Simulation summary

HgZnI4 (I-4, tetragonal) / DFT (r2SCAN) / cell volume per atom: 41.1 Å³ per atom
Ca4O3 (R-3m, rhombohedral) / DFT (r2SCAN) (remark: only rough, in a semimetal) / intermediate-to-maximum principal plasma frequency ratio: 1